hydroxylated monoclinic HfO2 (001) with a bridging OH density of 7.6 nm⁻², reaction O-H* + SiH3(NiPr2) → O-SiH3* + HNiPr2 (first ligand exchange), 1.06 nm² cell by HSE06-D3(BJ)//r2SCAN+rVV10 (remark: r2SCAN+rVV10 missed its lab check on barriers; other bonds change too) -> reaction barrier measured from an intermediate 0.25 eV, E(TS) − E(separated reactants) -1.14 eV, Ea,rev (from adsorbed products) 0.64 eV, overall energy barrier including desorption (largest rise from any state to a subsequent one) 0.86 eV
Cu in place of Si at the coincidence heterointerface of tetragonal MoSi2(110) and O-terminated trigonal α-quartz SiO2(0001), one solute atom per 1.59 nm², matched at 9:7 surface cells, rotated by 19°, SiO2 strained by 4.4% and 4% by RPBE (remark: the same calculation in r2SCAN missed its lab check; an idealized interface, with no sites tried inside the SiO2; the partner has distorted; the fracture surfaces are metastable; the conductor would break within itself first; the bare oxygen-rich face may have a lower form) -> Rice-Wang change in cleavage work per impurity atom (negative when embrittling), impurity left on the MoSi2 side of the cleaved interface -0.94 eV
Zn_3 on the α-cristobalite SiO2(101) surface, surface F concentration 4.9 nm⁻², lowest form found, unreacted with the surface by r2SCAN+rVV10 (remark: this method missed its lab check; the flat form isn't level) -> −E_form per atom of the adsorbed cluster, relative to isolated adatoms (positive = stable) 0.13 eV, single-atom removal energy, referenced to an isolated adatom on the surface 0.31 eV, formation energy per atom with respect to bulk metal 1.42 eV, average binding energy per atom of the supported cluster, free-atom reference (positive = bound) 0.27 eV
Si–N bond scission by NH4⁺/HF2⁻ in water for the Si(NH2)(OH)2-NHSiH3 cluster model of silicon nitride, 3 further explicit waters, etchant at 1 mol/L, its parts already together, an alternative to the lowest path found, associative path by r2SCAN-D4/SMD//B3LYP-D4 (remark: this method missed its lab check; ωB97M-V's Si-N barriers are far below those from measured etch rates) -> Gibbs free energy barrier at 25 °C (largest rise from the reactants or any preceding minimum) 56.4 kJ mol⁻¹
the reaction (CH3)2NNH2* → CH3N(CH2)NH2* + H* on Mo(110) precovered with 2.3 acac per nm², 1.75 nm² cell, acac: acetylacetonate by RPBE//rev-vdW-DF2 (remark: the layer has a lower arrangement that the search missed; the clean surface's cell may differ in width) -> difference in gas-referenced transition-state energy between the covered and clean surfaces (covered − clean) 1.20 eV
diffusion of the interstitial H along the coincidence interface of Si-terminated CoSi2(111) with N-terminated wurtzite AlN(000-1), matched at 9:13 surface cells, rotated by 13.9°, AlN strained by 0.7% and 0.7% by DFT-PBEsol (remark: the same calculation in r2SCAN missed its lab check; an idealized interface) -> migration barrier Em, [-101] direction 0.95 eV, migration barrier Em, [1-21] direction 0.95 eV, lowest activation energy for migration along the boundary minus that in the bulk 0.64 eV, migration barrier in the easiest direction minus the bulk's, plus the segregation energy -0.28 eV
CH3OH* dissociation into CH3* and OH* on Ru(0001) with 5.9 preadsorbed CO per nm², 1.02 nm² cell by rev-vdW-DF2 -> transition-state C–O bond length for the bond being broken 2.09 Å, imaginary frequency of the transition state (magnitude, rigid slab) 499 1/cm, q_Bader(ads) at the TS -0.13 e, ΔE_ZPE‡ for the forward reaction -0.15 eV
amorphous In-Ga-Zn oxide (In:Ga:Zn = 3:1:1), In atom (bonded to 5 O at 2.03 to 2.48 Å), defect-free, quenched sample 5 by r2SCAN with semicore states (remark: such values missed their lab check, which had only other elements; a learned potential made the glass) -> nuclear quadrupole interaction constant C_Q(¹¹⁵In) 287 MHz